DFT results

- Co3Mn (No. 123): PET-OMat-S (machine-learned potential) ΔEf 0.03 eV/atom
- Pt4AlTlP3I3 (P3m1): DFT (PBEsol) ΔEf -0.29 eV/atom
- HgBrI (No. 115): MACE-MPA-0+D3(BJ) (machine-learned potential) ΔEf -0.65 eV/atom
- AlSc2B5N8 (No. 8): PET-OMat-S (machine-learned potential) ΔEf -1.00 eV/atom
- HgCsSbS3 (No. 36): PET-OMat-S (machine-learned potential) ΔEf -0.50 eV/atom
- Al2Ba3Si2 (No. 71): DFT (PBEsol) ΔEf -0.38 eV/atom
- ordered AlP0.5Sb0.5 (No. 160): DFT (PBE) ΔEf -0.31 eV/atom
- Ta2YLaO8 (No. 3): SevenNet-l3i5 (machine-learned potential) ΔEf -3.25 eV/atom
- sapphire (Al2O3): MACE-MPA-0+D3(BJ) (machine-learned potential) ΔEf -3.26 eV/atom; vs measured: formation enthalpy = -1669.8 kJ/mol (α, 298 K)
- SnTiZn2O6 (No. 146): MACE-MPA-0 (machine-learned potential) ΔEf -2.07 eV/atom
- Mg4SiGe3N8 (No. 1): SevenNet-l3i5+D3(BJ) (machine-learned potential) ΔEf -0.88 eV/atom
- TaSiC2 (No. 156): PET-MAD-S 1.6 (machine-learned potential) ΔEf -0.05 eV/atom
- WMoTe4 (Pmmn): DFT-LDA (remark: doubtful: it includes the strain energy of another functional's geometry) ΔEf -0.19 eV/atom
- rock-salt InAs (No. 225): PBE+D3(BJ) (remark: doubtful: it includes the strain energy of another functional's geometry) ΔEf -0.04 eV/atom; vs measured: InAs (zincblende, F-43m): formation enthalpy = -57.7 kJ/mol (300 K)
- Sn2ZrSeS5, 2D slab: r2SCAN meta-GGA ΔEf -0.86 eV/atom
- Ge2SnSiO8 (No. 1): MACE-MPA-0 (machine-learned potential) ΔEf -2.01 eV/atom
- NbTa2Si6 (No. 21): DFT (PBEsol) ΔEf -0.61 eV/atom
- SnHgNP (No. 156): DFT (PBEsol) (remark: doubtful: it includes the strain energy of another functional's geometry) ΔEf 0.32 eV/atom
- PdHfSi (No. 62): DFT (PBEsol) (remark: doubtful: it includes the strain energy of another functional's geometry) ΔEf -1.02 eV/atom
- Al2ClF5 (No. 139): DFT (PBEsol) ΔEf -3.12 eV/atom
- Mo3CrC2N2 (No. 164): DFT-LDA (remark: doubtful: it includes the strain energy of another functional's geometry) ΔEf -0.51 eV/atom
- Ga3In3S2Se4 (No. 8): SevenNet-l3i5+D3(BJ) (machine-learned potential) ΔEf -0.54 eV/atom
- Ti2CSi (Pmc21): r2SCAN meta-GGA ΔEf -0.55 eV/atom
- ZrHfSr2O6 (No. 87): LAK (remark: doubtful: it includes the strain energy of another functional's geometry) ΔEf -3.71 eV/atom